Formula, Space group, Case, Method, Result
Pd3Se4, I41/amd, "Te substituting for Se, 1 in 16", DFT (LDA), electronic DOS in a window of about ±0.4 eV centered on the Fermi energy 0.534 states/eV per atom
CeNi2Al3, "P6/mmm, no. 191", "Ce_Ni^×, 36-atom cell", DFT-PBEsol, electronic DOS in a window of about ±0.4 eV centered on the Fermi energy 1.503 states/eV per atom
Pt4SSe4Te3, "P1, no. 1", -, hybrid DFT (HSE06), electronic DOS in a window of about ±0.4 eV centered on the Fermi energy 0.206 states/eV per atom
YHf2Rh3, P4/mmm, -, DFT-PBEsol, electronic DOS in a window of about ±0.4 eV centered on the Fermi energy 0.727 states/eV per atom
V8Mo3WNi4, "I4/mmm, no. 139", -, r²SCAN+rVV10, electronic DOS in a window of about ±0.4 eV centered on the Fermi energy 1.153 states/eV per atom
Ti3NbMoAl3, "P4mm, no. 99", -, TASK, electronic DOS in a window of about ±0.4 eV centered on the Fermi energy 0.839 states/eV per atom
AgCu2Al, "P4mm, no. 99", "V_Al^×, 32-atom cell", DFT (LDA), electronic DOS in a window of about ±0.4 eV centered on the Fermi energy 0.283 states/eV per atom
Ta4GaC3, P63/mmc, -, BEEF-vdW, electronic DOS in a window of about ±0.4 eV centered on the Fermi energy 0.303 states/eV per atom
Ti4GaSiC2, "P-6m2, no. 187", "Cd_Ga, 1 in 4", DFT-PBEsol, electronic DOS in a window of about ±0.4 eV centered on the Fermi energy 0.399 states/eV per atom
Ti10Al3Sb3, P-62m, "As substituting for Sb, 1 in 6", DFT-PBEsol, electronic DOS in a window of about ±0.4 eV centered on the Fermi energy 0.856 states/eV per atom
CaAgAl6, "P4/mmm, no. 123", "Ga_Al (4-fold site), 1 in 24", hybrid DFT (HSE06), electronic DOS in a window of about ±0.4 eV centered on the Fermi energy 0.218 states/eV per atom
In2SnGeTe4, "P2/m, no. 10", "Bi_Te (next to 2 Ge, 3 In and 1 Sn), 12.5% Bi", DFT (r2SCAN), electronic DOS in a window of about ±0.4 eV centered on the Fermi energy 0.394 states/eV per atom
TiNbWO8, Amm2, -, DFT (r2SCAN), electronic DOS in a window of about ±0.4 eV centered on the Fermi energy 0.251 states/eV per atom; spin polarization ratio near the Fermi energy -53.93 %; largest local magnetic moment (spin contribution) 0.571 Bohr magnetons
BaLaZn2Si2, P-3m1, "Cd substituting for Zn, 1 in 8", r²SCAN+SOC, electronic DOS in a window of about ±0.4 eV centered on the Fermi energy 0.473 states/eV per atom
Co3NiSi8, "C2/m, no. 12", -, DFT-PBEsol, electronic DOS in a window of about ±0.4 eV centered on the Fermi energy 0.275 states/eV per atom
Ba4CaZn, "P4/mmm, no. 123", -, r²SCAN+SOC, electronic DOS in a window of about ±0.4 eV centered on the Fermi energy 1.318 states/eV per atom